MgIr2Sn2 [P-3m1, #164], (11-20) plane strained biaxially by +0.75% | GGA-PBEsol | density of states within about 0.2 eV of the Fermi level: 0.401 states/eV per atom | energy relative to the unstrained cell: 1.515 meV/atom | mean in-plane stress, positive in tension: 1.741 GPa
HfPd3 [Pm-3m] | r2SCAN+rVV10 | density of states within about 0.2 eV of the Fermi level: 0.166 states/eV per atom | mean Fermi velocity: 3.874 10⁵ m/s
Fe5W3 [R32, #155] | GGA-PBEsol | density of states within about 0.2 eV of the Fermi level: 1.116 states/eV per atom | spin polarisation near the Fermi level: -15.51 % | shear modulus (Hill average): 111.7 GPa | Young's modulus (Hill average): 290.4 GPa | elastic constant C11: 383.6 GPa | elastic constant C12: 153.5 GPa
ordered W0.375Mo0.625 [P-4m2, #115], in the Ta3Mo5 lattice | GGA-PBEsol (remark: doubtful: the average over energy may be far from the value at the Fermi level itself, and can even change the other way) | density of states within about 0.2 eV of the Fermi level: 0.576 states/eV per atom
ScZrRuRh [P4mm, #99] | GGA-PBEsol (remark: doubtful) | density of states within about 0.2 eV of the Fermi level: 0.357 states/eV per atom | mean Fermi velocity: 3.266 10⁵ m/s | Drude plasma energy (along c): 2.872 eV
D022 tantalum trialuminide [I4/mmm, #139], (001) plane strained biaxially by +1% | HSE06 hybrid DFT | density of states within about 0.2 eV of the Fermi level: 0.108 states/eV per atom | energy relative to the unstrained cell: 3.361 meV/atom | mean in-plane stress, positive in tension: 3.354 GPa
SrCuPtGe2 [I-4m2, #119] | optPBE-vdW | density of states within about 0.2 eV of the Fermi level: 0.492 states/eV per atom
Y2CuZn [P4/mmm, #123] | GGA-PBEsol | density of states within about 0.2 eV of the Fermi level: 0.913 states/eV per atom | mean Fermi velocity: 3.045 10⁵ m/s | shear modulus (Hill average): 35.57 GPa | Young's modulus (Hill average): 91.60 GPa | elastic constant C11: 110.7 GPa | elastic constant C12: 53.07 GPa
Zr2HfN3 [Immm, #71] | SOGGA | density of states within about 0.2 eV of the Fermi level: 0.312 states/eV per atom
Ga2AlP2As [P-3m1, #164], 4.5 GPa | r2SCAN meta-GGA | density of states within about 0.2 eV of the Fermi level: 0.376 states/eV per atom
Ga4N2PAs [R3m], on the lattice of Al4N2PAs | r2SCAN+SOC | density of states within about 0.2 eV of the Fermi level: 0.057 states/eV per atom
TiCu2Sn [P4/mmm] | vdW-DF-cx | density of states within about 0.2 eV of the Fermi level: 0.722 states/eV per atom | mean Fermi velocity: 3.290 10⁵ m/s